Simulation summary

DFT-PBEsol run on K2SBr6 [#225] finished: volume = 29 A^3/atom
DFT-PBEsol run on Cu6SnWSe4S4 [#44] finished: theoretical minimum direct band gap = 0.146 eV
SevenNet-l3i5 (machine-learned potential) run on Ti6FeRuRh4 [#139] (remark: doubtful: it relaxed to a cell whose proportions differ from the given one's by over 8%) finished: volume = 15 A^3/atom
DFT (r2SCAN) run on Ta2Nb3 [#69] finished: lattice parameter a = 3.303 Å, b = 4.673 Å, lattice constant c = 23.40 Å, mass density = 11.78 g/cm3, mean NN distance = 2.859 Å
GW (G0W0@r²SCAN) run on SbNTe [P21/c], +1% biaxial strain in the (001) plane (remark: doubtful: the cells may differ in a second way, such as a distortion that only some of them made, so their differences needn't come from the stated change) finished: theoretical minimum direct band gap = 1.723 eV
PBEsol+SOC run on Eu2Cu2SiGe [#187] finished: net spin moment = 2.2 Bohr magnetons per atom
DFT (r2SCAN) run on MgZrPdAg [#216] finished: mass density = 7.561 g/cm3, mean NN distance = 2.865 Å, lattice parameter a = 6.617 Å, average nearest-neighbor distance at the 8-coordinate Pd site = 2.865 Å
BEEF-vdW run on V2WGe2Si4 [C222] finished: DOS within ~0.2 eV of EF = 0.452 states/eV per atom